Simulation summary

## Ni at the fcc Cu Σ19(331)[1-10] symmetric tilt grain boundary, substituting for Cu 1.8 Å from the boundary plane, one solute atom per 1.11 nm²
r²SCAN results
remark: this method missed its lab check
segregation energy relative to a substitutional site in bulk Cu (negative = favorable segregation): 0.06 eV

## Zr at the coincidence interface of Cu(001) with TiN(001), one solute atom per 0.83 nm², matched at 13:9 surface cells, rotated by 33.7°, TiN strained by 1.5% and 1.5%
RPBE results
remark: not checked against measurements; an idealized interface, with no sites tried inside the TiN
segregation energy at the most stable site, relative to a substitutional site in bulk Cu (negative = favorable segregation): -1.47 eV